Within DFT-r2SCAN, La3Pd2Al9 in Immm is found to have an electron occupation of the 3p subshell per aluminum atom of 2.2 and an EF-referenced center of mass of the occupied Al 3p partial DOS of -2.91 eV. Sr2LaOsO6 in P21/c was studied in DFT-r2SCAN, where its electron occupation of the 2p subshell per oxygen atom equals 5.0 and its centroid of the occupied O 2p PDOS (E_VBM = 0) equals -3.24 eV. Within DFT-r2SCAN, CsPO2Cl2 in Pnma is found to have an electron occupation of the 3p subshell per chlorine atom of 5.3 and a centroid of the occupied Cl 3p PDOS (E_VBM = 0) of -1.86 eV. Within r²SCAN+rVV10, TlGdSe4 in P4/nbm is found to have an electron occupation of the 6s subshell per thallium atom of 1.9, a centroid of the occupied Tl 6s PDOS (E_VBM = 0) of -4.90 eV, an electron occupation of the 6p subshell per thallium atom of 0.9, an electron occupation of the 5d subshell per gadolinium atom of 1.9, an electron occupation of the 4f subshell per gadolinium atom of 7.1 and a centroid of the occupied Gd 4f PDOS (E_VBM = 0) of -5.29 eV. Within DFT-r2SCAN, Ca5MgIn4 in P4/mmm is found to have an electron occupation of the 5s subshell per indium atom of 1.6, an EF-referenced center of mass of the occupied In 5s partial DOS of -5.28 eV, an electron occupation of the 5p subshell per indium atom of 2.8 and an EF-referenced center of mass of the occupied In 5p partial DOS of -1.54 eV. Within DFT-r2SCAN, Sr2MgPt3Sn4 in P-4m2 is found to have an electron occupation of the 5d subshell per platinum atom of 9.2, an EF-referenced center of mass of the occupied Pt 5d partial DOS of -3.34 eV, an electron occupation of the 5s subshell per tin atom of 1.5, an EF-referenced center of mass of the occupied Sn 5s partial DOS of -7.63 eV, an electron occupation of the 5p subshell per tin atom of 3.2 and an EF-referenced center of mass of the occupied Sn 5p partial DOS of -2.87 eV. Within DFT-r2SCAN, La2NCl3 in Ibam is found to have an electron occupation of the 5d subshell per lanthanum atom of 1.4, a centroid of the occupied La 5d PDOS (E_VBM = 0) of -2.04 eV, an electron occupation of the 4f subshell per lanthanum atom of 0.2, a centroid of the occupied La 4f PDOS (E_VBM = 0) of -0.99 eV, an electron occupation of the 2p subshell per nitrogen atom of 3.8 and a centroid of the occupied N 2p PDOS (E_VBM = 0) of -0.45 eV. C13H21BrMgO in P-1 was studied in r²SCAN+rVV10, where its electron occupation of the 4p subshell per bromine atom equals 5.7 and its centroid of the occupied Br 4p PDOS (E_VBM = 0) equals -2.43 eV. RbMnCrF6 in P312 was studied in r²SCAN+U, where its electron occupation of the 4p subshell per rubidium atom equals 6.0, its centroid of the occupied Rb 4p PDOS (E_VBM = 0) equals -8.82 eV, its electron occupation of the 3d subshell per manganese atom equals 5.1, its centroid of the occupied Mn 3d PDOS (E_VBM = 0) equals -1.62 eV, its electron occupation of the 3d subshell per chromium atom equals 3.9 and its centroid of the occupied Cr 3d PDOS (E_VBM = 0) equals -2.50 eV. Within DFT-r2SCAN, Ba4CaSn3O12 in Im-3m is found to have an electron occupation of the 2p subshell per oxygen atom of 5.1 and an EF-referenced center of mass of the occupied O 2p partial DOS of -1.47 eV. Sr3MgMn2O7 in Pmm2 was studied in r²SCAN+U, where its electron occupation of the 3d subshell per manganese atom equals 5.0, its EF-referenced center of mass of the occupied Mn 3d partial DOS equals -4.47 eV, its electron occupation of the 2p subshell per oxygen atom equals 5.3 and its EF-referenced center of mass of the occupied O 2p partial DOS equals -3.84 eV. Within DFT-r2SCAN, Sc8MgC5 in C2/m is found to have an electron occupation of the 3d subshell per scandium atom of 1.7, an electron occupation of the 2p subshell per carbon atom of 3.5 and an EF-referenced center of mass of the occupied C 2p partial DOS of -2.20 eV. Within DFT-r2SCAN, PdPtGa in Pnma is found to have an electron occupation of the 4d subshell per palladium atom of 9.3, an EF-referenced center of mass of the occupied Pd 4d partial DOS of -3.23 eV, an electron occupation of the 5d subshell per platinum atom of 9.0, an EF-referenced center of mass of the occupied Pt 5d partial DOS of -3.37 eV, an electron occupation of the 4s subshell per gallium atom of 1.1 and an EF-referenced center of mass of the occupied Ga 4s partial DOS of -7.41 eV. CrNiPdPt in I-4m2 was studied in DFT-r2SCAN, where its electron occupation of the 3d subshell per chromium atom equals 4.9, its EF-referenced center of mass of the occupied Cr 3d partial DOS equals -2.11 eV, its electron occupation of the 3d subshell per nickel atom equals 8.8, its EF-referenced center of mass of the occupied Ni 3d partial DOS equals -1.78 eV, its electron occupation of the 4d subshell per palladium atom equals 9.3 and its EF-referenced center of mass of the occupied Pd 4d partial DOS equals -3.47 eV. Pb2ScInBr8 in P2/m was studied in r²SCAN+rVV10, where its electron occupation of the 5p subshell per indium atom equals 0.9, its electron occupation of the 4p subshell per bromine atom equals 5.4 and its centroid of the occupied Br 4p PDOS (E_VBM = 0) equals -2.93 eV. LaCoSi3 in I4mm was studied in DFT-r2SCAN, where its electron occupation of the 5d subshell per lanthanum atom equals 2.4, its EF-referenced center of mass of the occupied La 5d partial DOS equals -3.50 eV, its electron occupation of the 4f subshell per lanthanum atom equals 0.2, its EF-referenced center of mass of the occupied La 4f partial DOS equals -1.96 eV, its electron occupation of the 3d subshell per cobalt atom equals 8.0 and its EF-referenced center of mass of the occupied Co 3d partial DOS equals -1.99 eV. C12H12ClFN2O3 in P-1 was studied in r²SCAN+rVV10, where its electron occupation of the 2p subshell per nitrogen atom equals 3.2, its centroid of the occupied N 2p PDOS (E_VBM = 0) equals -5.88 eV, its electron occupation of the 3p subshell per chlorine atom equals 5.1, its centroid of the occupied Cl 3p PDOS (E_VBM = 0) equals -2.97 eV, its electron occupation of the 2p subshell per fluorine atom equals 5.2 and its centroid of the occupied F 2p PDOS (E_VBM = 0) equals -6.42 eV. HfZrTiNi4As4 in Pm was studied in DFT-r2SCAN, where its electron occupation of the 3d subshell per nickel atom equals 8.9, its EF-referenced center of mass of the occupied Ni 3d partial DOS equals -2.32 eV, its electron occupation of the 4s subshell per arsenic atom equals 1.6, its EF-referenced center of mass of the occupied As 4s partial DOS equals -12.30 eV, its electron occupation of the 4p subshell per arsenic atom equals 3.8 and its EF-referenced center of mass of the occupied As 4p partial DOS equals -4.50 eV. Within DFT-r2SCAN, YAg3Sc2S6 in C2/m is found to have an electron occupation of the 4d subshell per silver atom of 9.8, a centroid of the occupied Ag 4d PDOS (E_VBM = 0) of -3.23 eV, an electron occupation of the 4d subshell per yttrium atom of 1.8, an electron occupation of the 3d subshell per scandium atom of 1.6, an electron occupation of the 3p subshell per sulfur atom of 4.9 and a centroid of the occupied S 3p PDOS (E_VBM = 0) of -2.59 eV. Within DFT-r2SCAN, La2Ni6B in R-3m is found to have an electron occupation of the 2p subshell per boron atom of 2.8 and an EF-referenced center of mass of the occupied B 2p partial DOS of -3.91 eV. Within DFT-r2SCAN, Ce2OsPt3Si4 in P-4m2 is found to have an electron occupation of the 5d subshell per platinum atom of 8.9, an EF-referenced center of mass of the occupied Pt 5d partial DOS of -4.67 eV, an electron occupation of the 3p subshell per silicon atom of 2.8 and an EF-referenced center of mass of the occupied Si 3p partial DOS of -4.13 eV. K2BaPuO6 in P21/c was studied in DFT-r2SCAN, where its electron occupation of the 3p subshell per potassium atom equals 6.0, its centroid of the occupied K 3p PDOS (E_VBM = 0) equals -11.82 eV, its electron occupation of the 5p subshell per barium atom equals 5.9, its centroid of the occupied Ba 5p PDOS (E_VBM = 0) equals -10.38 eV, its electron occupation of the 6d subshell per plutonium atom equals 1.7 and its centroid of the occupied Pu 6d PDOS (E_VBM = 0) equals -3.04 eV. NbPdCu4 in F-43m was studied in DFT-r2SCAN, where its electron occupation of the 4d subshell per niobium atom equals 4.4, its EF-referenced center of mass of the occupied Nb 4d partial DOS equals -2.77 eV, its electron occupation of the 4d subshell per palladium atom equals 9.3, its EF-referenced center of mass of the occupied Pd 4d partial DOS equals -3.44 eV, its electron occupation of the 3d subshell per copper atom equals 9.7 and its EF-referenced center of mass of the occupied Cu 3d partial DOS equals -3.38 eV. Within DFT-r2SCAN, BaBiZnF7 in P21/c is found to have an electron occupation of the 3d subshell per zinc atom of 10, a centroid of the occupied Zn 3d PDOS (E_VBM = 0) of -3.05 eV, an electron occupation of the 2p subshell per fluorine atom of 5.7 and a centroid of the occupied F 2p PDOS (E_VBM = 0) of -2.46 eV.